First-principles data

When hole carriers in monoclinic LiY3Si2O8F2 (space group C2/c) is calculated with HSE06 with spin–orbit coupling (remark: The holes are so heavy that they may hop rather than move in bands, which the calculation assumes), the thermoelectric power (TEP) at room temperature with doping of 1e+21 per cubic centimetre is 145 μV/K.

We ran HSE06 with spin–orbit coupling on conduction electrons in 6H-zinc(II) sulfide and found that its thermoelectric power (TEP) at room temperature with doping of 1e+19 per cubic centimetre is -118 μV/K.

When hole carriers in Sr-hardystonite (distrontium zinc disilicate) is calculated with HSE06 with spin–orbit coupling, the thermoelectric power (TEP) at room temperature with doping of 1e+21 per cubic centimetre is 79 μV/K.

We ran HSE06 with spin–orbit coupling on holes in Tl2PbMo2O8 (space group R-3m) and found that its thermoelectric power (TEP) at room temperature with doping of 1e+18 per cubic centimetre is 712 μV/K, its thermoelectric power (TEP) at room temperature with doping of 1e+19 per cubic centimetre is 514 μV/K, its thermoelectric power (TEP) at room temperature with doping of 1e+20 per cubic centimetre is 317 μV/K and its thermoelectric power (TEP) at room temperature with doping of 1e+21 per cubic centimetre is 131 μV/K.

When conduction electrons in trigonal BaB12H12 (barium closo-dodecaborate) (space group P31c) is calculated with r2SCAN with spin–orbit coupling, the thermoelectric power (TEP) at room temperature with doping of 1e+21 per cubic centimetre is -113 μV/K.

When hole carriers in hexagonal aluminum titanium nitride AlTi4N3 (space group P63/mmc) is calculated with HSE06 with spin–orbit coupling, the thermoelectric power (TEP) at room temperature with doping of 1e+18 per cubic centimetre is 4 μV/K, the thermoelectric power (TEP) at room temperature with doping of 1e+19 per cubic centimetre is 4 μV/K and the thermoelectric power (TEP) at room temperature with doping of 1e+21 per cubic centimetre is 4 μV/K.

When conduction electrons in trigonal magnesium zinc telluride MgZn4Te5 (space group P3m1) is calculated with HSE06 with spin–orbit coupling, the thermoelectric power (TEP) at room temperature with doping of 1e+18 per cubic centimetre is -244 μV/K, the thermoelectric power (TEP) at room temperature with doping of 1e+19 per cubic centimetre is -93 μV/K and the thermoelectric power (TEP) at room temperature with doping of 1e+20 per cubic centimetre is -45 μV/K.

When conduction electrons in triclinic C2H8NNaO6P2 (space group P-1) is calculated with r2SCAN with spin–orbit coupling, the thermoelectric power (TEP) at room temperature with doping of 1e+21 per cubic centimetre is -23 μV/K.

We ran HSE06 with spin–orbit coupling on holes in Sr2Ca2Bi2S (space group I4/mmm) and found that its thermoelectric power (TEP) at room temperature with doping of 1e+18 per cubic centimetre is 328 μV/K, its thermoelectric power (TEP) at room temperature with doping of 1e+19 per cubic centimetre is 163 μV/K and its thermoelectric power (TEP) at room temperature with doping of 1e+20 per cubic centimetre is 73 μV/K.

We ran HSE06 with spin–orbit coupling on holes in Ti3AlC2 (space group P63/mmc) and found that its thermoelectric power (TEP) at room temperature with doping of 1e+20 per cubic centimetre is 9 μV/K.

We ran r2SCAN with spin–orbit coupling on hole carriers in orthorhombic Ba2BiSbS5 (space group Cmc21) (remark: The undoped crystal's own electrons and holes change the coefficient by 10 μV/K or more up to 10²⁰ per cm³ at 300 K, up to 10²⁰ at 600 K and up to 10²⁰ at 900 K, and the second set's often at heavier doping and lower temperature too. Those values hang on the gap, and on giving electrons and holes the same relaxation time. r2SCAN can close a real gap. HSE06 gives these bands a gap of 0.22 eV) and found that its thermoelectric power (TEP) at room temperature with doping of 1e+21 per cubic centimetre is 19 μV/K.

We ran HSE06 with spin–orbit coupling on hole carriers in orthorhombic Mg2InSbN4 (space group Pmn21) and found that its thermoelectric power (TEP) at room temperature with doping of 1e+18 per cubic centimetre is 555 μV/K, its thermoelectric power (TEP) at room temperature with doping of 1e+19 per cubic centimetre is 360 μV/K, its thermoelectric power (TEP) at room temperature with doping of 1e+20 per cubic centimetre is 191 μV/K and its thermoelectric power (TEP) at room temperature with doping of 1e+21 per cubic centimetre is 102 μV/K.

When hole carriers in trigonal strontium tantalum oxide Sr5Ta4O15 (space group P-3c1) is calculated with r2SCAN with spin–orbit coupling (remark: The holes are so heavy that they may hop rather than move in bands, which the calculation assumes), the thermoelectric power (TEP) at room temperature with doping of 1e+18 per cubic centimetre is 802 μV/K, the thermoelectric power (TEP) at room temperature with doping of 1e+19 per cubic centimetre is 604 μV/K, the thermoelectric power (TEP) at room temperature with doping of 1e+20 per cubic centimetre is 405 μV/K and the thermoelectric power (TEP) at room temperature with doping of 1e+21 per cubic centimetre is 207 μV/K.

We ran HSE06 with spin–orbit coupling on hole carriers in tetragonal Ag6SiO4(SO4) (space group I41/amd) and found that its thermoelectric power (TEP) at room temperature with doping of 1e+21 per cubic centimetre is 29 μV/K.

When hole carriers in orthorhombic silver palladium rhodium oxide AgPdRhO4 (space group Imma) is calculated with HSE06 with spin–orbit coupling, the thermoelectric power (TEP) at room temperature with doping of 1e+18 per cubic centimetre is 690 μV/K, the thermoelectric power (TEP) at room temperature with doping of 1e+19 per cubic centimetre is 492 μV/K, the thermoelectric power (TEP) at room temperature with doping of 1e+20 per cubic centimetre is 296 μV/K and the thermoelectric power (TEP) at room temperature with doping of 1e+21 per cubic centimetre is 120 μV/K.

When hole carriers in triclinic C4H12CaO10 (space group P-1) is calculated with HSE06 with spin–orbit coupling (remark: The holes are so heavy that they may hop rather than move in bands, which the calculation assumes), the thermoelectric power (TEP) at room temperature with doping of 1e+21 per cubic centimetre is 110 μV/K.

We ran HSE06 with spin–orbit coupling on conduction electrons in tetragonal silver copper vanadium selenide AgCu2VSe4 (space group P-42m) and found that its thermoelectric power (TEP) at room temperature with doping of 1e+18 per cubic centimetre is -668 μV/K, its thermoelectric power (TEP) at room temperature with doping of 1e+19 per cubic centimetre is -470 μV/K, its thermoelectric power (TEP) at room temperature with doping of 1e+20 per cubic centimetre is -281 μV/K and its thermoelectric power (TEP) at room temperature with doping of 1e+21 per cubic centimetre is -124 μV/K.

We ran r2SCAN with spin–orbit coupling on conduction electrons in orthorhombic distrontium germanide (remark: The undoped crystal's own electrons and holes change the coefficient by 10 μV/K or more up to 10¹⁹ per cm³ at 900 K, and the second set's often at heavier doping and lower temperature too. Those values hang on the gap, and on giving electrons and holes the same relaxation time. r2SCAN usually makes a gap too narrow) and found that its thermoelectric power (TEP) at room temperature with doping of 1e+21 per cubic centimetre is -40 μV/K.

We ran hybrid DFT (HSE06) on hole carriers in cubic Pr-Pt compound PrPt2 (space group Fd-3m) and found that its thermoelectric power (TEP) at room temperature with doping of 1e+18 per cubic centimetre is 6 μV/K, its thermoelectric power (TEP) at room temperature with doping of 1e+19 per cubic centimetre is 6 μV/K, its thermoelectric power (TEP) at room temperature with doping of 1e+20 per cubic centimetre is 7 μV/K and its thermoelectric power (TEP) at room temperature with doping of 1e+21 per cubic centimetre is 13 μV/K.

We ran r2SCAN with spin–orbit coupling on conduction electrons in orthorhombic Sr-Bi compound Sr2Bi3 (space group Pnna) (remark: The undoped crystal's own electrons and holes change the coefficient by 10 μV/K or more up to 10²¹ per cm³ at 300 K, up to 10²¹ at 600 K and up to 10²¹ at 900 K, and the second set's often at heavier doping and lower temperature too. Those values hang on the overlap, and on giving electrons and holes the same relaxation time. r2SCAN can close a real gap. HSE06 gives these bands no gap) and found that its thermoelectric power (TEP) at room temperature with doping of 1e+18 per cubic centimetre is -9 μV/K and its thermoelectric power (TEP) at room temperature with doping of 1e+19 per cubic centimetre is -9 μV/K.

When holes in Ba2CaC6O6N6 (space group R-3) is calculated with HSE06 with spin–orbit coupling (remark: The holes are so heavy that they may hop rather than move in bands, which the calculation assumes), the thermoelectric power (TEP) at room temperature with doping of 1e+18 per cubic centimetre is 761 μV/K, the thermoelectric power (TEP) at room temperature with doping of 1e+19 per cubic centimetre is 562 μV/K, the thermoelectric power (TEP) at room temperature with doping of 1e+20 per cubic centimetre is 364 μV/K and the thermoelectric power (TEP) at room temperature with doping of 1e+21 per cubic centimetre is 163 μV/K.

When conduction electrons in monoclinic Cu2O (dicopper oxide) (space group P21/m) is calculated with HSE06 with spin–orbit coupling, the thermoelectric power (TEP) at room temperature with doping of 1e+20 per cubic centimetre is -27 μV/K.

We ran HSE06 with spin–orbit coupling on conduction electrons in tetragonal Cs2Pb(NO3)2Cl2 (space group I41/amd) and found that its thermoelectric power (TEP) at room temperature with doping of 1e+18 per cubic centimetre is -499 μV/K, its thermoelectric power (TEP) at room temperature with doping of 1e+19 per cubic centimetre is -300 μV/K, its thermoelectric power (TEP) at room temperature with doping of 1e+20 per cubic centimetre is -102 μV/K and its thermoelectric power (TEP) at room temperature with doping of 1e+21 per cubic centimetre is -14 μV/K.

We ran HSE06 with spin–orbit coupling on conduction electrons in tetragonal HfGeTe (space group P4/nmm) and found that its thermoelectric power (TEP) at room temperature with doping of 1e+18 per cubic centimetre is -2 μV/K and its thermoelectric power (TEP) at room temperature with doping of 1e+19 per cubic centimetre is -2 μV/K.